Compound	Space group	Case	Theory	Remark	E_surf [J/m^2]
ordered Mg₀.₂₅Zn₀.₇₅O	Cm, monoclinic	(010) face, film 8.1 angstroms in thickness	DFT (r2SCAN)	doubtful: it includes the strain energy of another functional's geometry	1.27
cadmium tin phosphide (CdSnP₂)	R3m, rhombohedral	(112̄0) face, film 4.2 angstroms in thickness	DFT (PBEsol)	-	0.46
Ag1 Cu1 Zn3	P3m1, trigonal	(112̄0) face, film 6.4 angstroms in thickness	DFT (PBE)	-	0.81
FeNiB2	Pmc21	(010) surface, 11.7 Å film	DFT-LDA	doubtful: it includes the strain energy of another functional's geometry	3.37
Mo1 N2 Ti1	P3̄m1, trigonal	(101̄0) face, film 7.3 angstroms in thickness	DFT-LDA	-	2.51
B1 lithium chloride	-	(110) face, film 8.9 angstroms in thickness	DFT (PBE)	doubtful: it includes the strain energy of another functional's geometry	0.31
potassium aluminum molybdate (KAlMo₂O₈)	P3̄m1, trigonal	(101̄0) face, film 4.9 angstroms in thickness	SevenNet-0 (machine-learned potential)	-	1.73
Au4 Ti1	I4/m, tetragonal	(110) face, film 4.5 angstroms in thickness	WC	doubtful: it includes the strain energy of another functional's geometry	1.32